{"compound": "BaSrInSbO6", "space_group": "F-43m", "system": "on the lattice of BaSrNiSbO6", "method": "HSE", "computed band gap [eV]": 4.34}
{"compound": "In3Se2S", "space_group": "Immm, no. 71", "method": "GGA-PBEsol", "volume [Å³/atom]": 23.7}